With r²SCAN+rVV10, we obtain for the reaction Si-C + H2O → Si-OH + H-C of one molecule with one Si-C bond in hydrogenated amorphous SiCN with 39 atomic percent hydrogen (simulated as Si36N22C28H54) (pre-reaction complex at one 1.92 Å Si–C bond chosen for a low-energy transition state, attacked Si bonded to 2 N and 2 C, leaving C bonded to 1 H and 3 Si at 93°, 102° and 146° to that bond) (remark: the glass is a bond-switching model) a net charge on the attacked Si by Bader partitioning of 2.87 e, a Bader charge of the leaving carbon of -2.11 e, an atoms-in-molecules (AIM) net charge of the molecule's oxygen of -1.24 e and a q_Bader(transferred H) of 0.61 e.
Calculations on the reaction Si-O + H2O → Si-OH + H-O of one molecule with one Si-O bond in porous organosilicate glass (SiCOH) with two methyl groups to three Si (modelled as Si27C18O45H54) (at one 1.63 Å bond picked for a low product, with the attacked Si bonded to 3 O and 1 C, and the leaving O to 2 Si at an angle of 160° to the bond, with the molecule beside it, before it reacts) with r²SCAN+rVV10 (remark: the glass is a bond-switching model) yield a net charge on the attacked Si by Bader partitioning of 3.15 e, a Bader charge of the leaving oxygen of -1.66 e, an atoms-in-molecules (AIM) net charge of the molecule's oxygen of -1.25 e and a q_Bader(transferred H) of 0.62 e.